{"formula": "ordered AlP0.5Sb0.5", "sg": "R3m", "case": "+2.25% [0001] uniaxial strain", "xc": "MACE-MPA-0 (machine-learned potential)", "energy relative to the unstrained cell [meV/atom]": 3.860, "uniaxial stress, positive in tension [GPa]": 2.188}
{"formula": "ordered Sn0.125Si0.875", "sg": "P-4m2", "case": "ε_biax = +2.4% in the (001) plane, all other strains zero", "xc": "PET-MAD-S 1.6 (machine-learned potential)", "energy relative to the unstrained cell [meV/atom]": 13.55, "mean in-plane stress, positive in tension [GPa]": 3.960}
{"formula": "VFeSb", "sg": "P63/mmc", "case": "+3% strain along the [1-100] axis, no transverse cell relaxation", "xc": "r2SCAN meta-GGA", "remark": "doubtful: the cells may differ in a second way, such as a distortion that only some of them made, so their differences needn't come from the stated change", "energy relative to the unstrained cell [meV/atom]": -22.85, "uniaxial stress, positive in tension [GPa]": 0.564}
{"formula": "MgCdZnO3", "sg": "P-3m1", "case": "-3% strain along the [0001] axis, no transverse cell relaxation", "xc": "DFT (PBEsol)", "energy relative to the unstrained cell [meV/atom]": 8.730, "uniaxial stress, positive in tension [GPa]": -8.894}
{"formula": "10H-SiC", "sg": "P3m1", "case": "-0.5% uniaxial strain along [0001]", "xc": "Tersoff (force field)", "energy relative to the unstrained cell [meV/atom]": 0.432, "uniaxial stress, positive in tension [GPa]": -2.678}
{"formula": "K2CuIrH6", "sg": "P-3m1", "case": "+1% biaxial strain parallel to (0001)", "xc": "DFT (PBEsol)", "energy relative to the unstrained cell [meV/atom]": 0.280, "mean in-plane stress, positive in tension [GPa]": 0.523}
{"formula": "CaIn2SnO6", "sg": "R3", "case": "+1.5% biaxial strain parallel to (10-10)", "xc": "r2SCAN meta-GGA", "energy relative to the unstrained cell [meV/atom]": 4.244, "mean in-plane stress, positive in tension [GPa]": 3.453}
{"formula": "ordered GeS0.5Se1.5", "sg": "Cm", "case": "ε_biax = -3.6% in the (001) plane, all other strains zero", "xc": "PBEsol+D3(BJ)", "energy relative to the unstrained cell [meV/atom]": 18.87, "mean in-plane stress, positive in tension [GPa]": -3.407}
{"formula": "Ga3AlP2Sb2", "sg": "Cmm2", "case": "+4.5% strain along the [001] axis, no transverse cell relaxation", "xc": "BLYP", "energy relative to the unstrained cell [meV/atom]": 13.55, "uniaxial stress, positive in tension [GPa]": 3.477}
{"formula": "CuAgB2S4", "sg": "I-4", "case": "+2.4% biaxial strain in the (100) plane", "xc": "r2SCAN meta-GGA", "energy relative to the unstrained cell [meV/atom]": 7.840, "mean in-plane stress, positive in tension [GPa]": 3.406}
{"formula": "Fr2BaSrF6", "sg": "Fm-3m", "case": "-2% biaxial strain parallel to (111)", "xc": "PET-MAD-S 1.6 (machine-learned potential)", "energy relative to the unstrained cell [meV/atom]": 0.943, "mean in-plane stress, positive in tension [GPa]": -0.512}
{"formula": "SrO2", "sg": "Cmcm", "case": "-1% uniaxial strain along [100]", "xc": "GAM", "energy relative to the unstrained cell [meV/atom]": 0.176, "uniaxial stress, positive in tension [GPa]": -0.164}